Calculations on tin at the bismuth position (SnBi) in Al2Bi2BaO7 (R32) (1 in 8) with hybrid DFT (HSE06) yield a lattice parameter a of 5.527 Å, a lattice parameter c of 24.25 Å, an average of the 3 shortest interatomic distances from the doping site of 1.964 Å and a change in average atomic volume of 0.024 %.
With MACE-MPA-0 (machine-learned potential), we obtain for MgZnO2 (Pna21) an atomic volume of 12 A^3/atom.
Calculations on the Ga3BN3P(11-20) surface (P3m1) (4.8 Å film) with hybrid DFT (HSE06) yield an electron affinity (EA) of 3.8 eV.
With DD-RSH-CAM, we obtain for zirconium at the lanthanum position (ZrLa) in TaLaBa2O6 (R-3) (1 in 4) a computed largest spacing between adjacent energy levels near the Fermi level of 5.175 eV and a computed energy gap between occupied and unoccupied states of 0.000 eV.
With DFT (r2SCAN), we obtain for Zn2CdMg3O6 (P-4m2) a lattice parameter a of 3.275 Å and a lattice parameter c of 13.97 Å.
Calculations on gallium at the germanium position (GaGe) (site 2 of 7) in ordered Sn0.1875Ge0.4375Si0.375 (Cm) (1 in 14) with r2SCAN+SOC (remark: doubtful: it includes the strain energy of another functional's geometry) yield a substitution energy E_sub of 0.0 eV.
With DFT (r2SCAN), we obtain for BiInRb2Br6 (R3) an atomic volume of 40 A^3/atom.
With DFT-PBEsol, we obtain for Nb3Ti3Ge2Si (P-62m) a C33 of 253.8 GPa, a C44 of 107.9 GPa, a ν_H of 0.283, a longitudinal wave velocity of the polycrystalline aggregate of 6.525 km s⁻¹, a shear sound speed (polycrystalline) of 3.591 km s⁻¹ and a θ_D^el of 474.0 K.
With DFT (r2SCAN), we obtain for a neutral N interstitial in TaNi7 (P-6m2) (24-atom cell) a density of electronic states g(E) within roughly 0.4 eV on either side of the Fermi level of 1.093 states/eV per atom.
Calculations on neutral hydrogen in an interstitial position (H_i) in ordered InP0.4As0.2Sb0.4 (Cm) (30-atom cell, from the pure elements) with DFT (LDA) (remark: doubtful: it includes the strain energy of another functional's geometry) yield a formation enthalpy of 0.8 eV.
With hybrid DFT (HSE06), we obtain for ordered Cd0.5Hg0.5Te (I-42d) an atomic volume of 35 A^3/atom.
With optPBE-vdW, we obtain for the Cu5Co2(11-20) surface (R-3m) (6.2 Å film) an E_vac − E_F of 4.6 eV.
Calculations on neutral hydrogen in an interstitial position (H_i) in PdBaN (P42/mmc) (24-atom cell) with r2SCAN+SOC yield a density of electronic states g(E) within roughly 0.4 eV on either side of the Fermi level of 0.437 states/eV per atom.
Calculations on the Sn3Pd2RhY3(10-10) surface (P-62m) (13.0 Å film) with mBEEF yield an E_vac − E_F of 3.2 eV.
With r2SCAN+rVV10, we obtain for the CoSrTeO5(110) surface (C2/c) (10.4 Å film) (remark: doubtful: it includes the strain energy of another functional's geometry) an E_surf of 0.9 J/m2.
With DFT-PBEsol, we obtain for the CuAgF6(11-20) surface (R-3) (10.5 Å film) (remark: doubtful) a maximum atom-resolved spin moment of 0.200 μB.
With vdW-DF-cx, we obtain for the Cu2MgSe2(11-20) surface (R-3m) (11.7 Å film) (remark: doubtful: it includes the strain energy of another functional's geometry) an E_surf of 0.7 J/m2.
With DFT (LDA), we obtain for ordered HfCuGe0.5Si0.5Bi (P-4m2) a computed band gap E_g of 0.0 eV.
Calculations on neutral antisite silicon on the germanium sublattice (SiGe) (4-fold site) in GeSiC3 (Cm) (30-atom cell, from the pure elements) with LAK (remark: doubtful: it includes the strain energy of another functional's geometry) yield a formation enthalpy of -1.0 eV.
With DFT-PBEsol, we obtain for the half-Heusler NiTiGe(110) surface (9.9 Å film) (remark: doubtful: the gap is so narrow that the bands may be crossed or inverted) a computed smallest valence-to-conduction band gap at the same k-point of 0.208 eV.
Calculations on the neutral calcium vacancy (VCa) in Rh3Ca2P (R-3m) (24-atom cell, from the pure elements) with OFR2 yield a formation enthalpy of 2.0 eV.
Calculations on lithium at the gold position (LiAu) in AuCo2Sc5 (Fmmm) (1 in 4) with DFT-PBEsol yield a density of electronic states g(E) within roughly 0.4 eV on either side of the Fermi level of 1.027 states/eV per atom.
With DFT (LDA), we obtain for neutral antisite arsenic on the phosphorus sublattice (AsP) (site 3 of 3) in AlGa6P3As4 (Imm2) (28-atom cell, from the pure elements) (remark: doubtful: it includes the strain energy of another functional's geometry) a formation enthalpy of 0.1 eV.
With DFT (LDA), we obtain for the AlZnAgSc(110) surface (F-43m) (6.8 Å film) (remark: doubtful: it includes the strain energy of another functional's geometry) an E_surf of 1.5 J/m2.
Calculations on the ordered Hg0.5Zn0.5O(11-20) surface (R-3m) (6.4 Å film) with DFT (LDA) yield a computed smallest valence-to-conduction band gap at the same k-point of 1.907 eV.
Calculations on the Cr2V(001) surface (I4/mmm) (4.3 Å film) with PBEsol+SOC (remark: doubtful) yield a density of electronic states g(E) within roughly 0.2 eV on either side of the Fermi level of 1.335 states/eV per atom, a maximum atom-resolved spin moment of 1.942 μB and a maximum absolute m_orb over all atomic sites of 0.014 μB.
With HLE17, we obtain for an atomically thin sheet of SnZrS4 (Pmc21) (1 layer) an ionisation energy of 8.2 eV.
Calculations on wurtzite ZnS (P63mc) with revM11 yield a computed largest spacing between adjacent energy levels near the Fermi level of 8.683 eV and a computed energy gap between occupied and unoccupied states of 8.683 eV. In the lab, ZnS (P63mc) shows a band gap of 3.91 eV (2H, 2 K, gap at Gamma).
With optB88-vdW, we obtain for RuHf2Si2 (C2/m) (remark: doubtful: it includes the strain energy of another functional's geometry) a formation energy of -0.8 eV per atom.
With DFT-PBEsol, we obtain for the NiTbMg(001) surface (Cmcm) (3.9 Å film) an E_vac − E_F of 3.3 eV.
Calculations on the Al2Zn4Sc3(001) surface (C2/m) (7.3 Å film) with HSE03 yield a computed band gap E_g of 0.0 eV.
Calculations on Ag substituting for Ge in α-cristobalite GeO2 (P41212) (1 in 8) with r2SCAN+rVV10 yield a total spin moment m_s of the cell of 1 μB and a maximum atom-resolved spin moment of 0.192 μB.